First-principles data

We ran PBEsol+D3(BJ) on Ag₂BiSbF₈ (I4/mmm) (remark: doubtful: the cell and its end members may not have kept one structure) and found that its excess enthalpy over a mechanical mixture of P4/mmm AgBiF₄ and P4/mmm AgSbF₄ is -0.165 meV atom⁻¹.